polar orthorhombic (Pca21) HfO2 with Ca on 3.12% of the cation sites and Ta on 6.25% of the cation sites (fully relaxed, one Hf29Ta2CaO64 special quasirandom structure (SQS), single-domain, x_1 along the long axis and x_3 along P, with P referenced to fluorite) was studied in r²SCAN (remark: not checked against measurements), where its C11 equals 372 GPa, its C22 equals 406 GPa, its C33 equals 399 GPa, its C23 equals 130 GPa, its C13 equals 107 GPa and its C12 equals 142 GPa.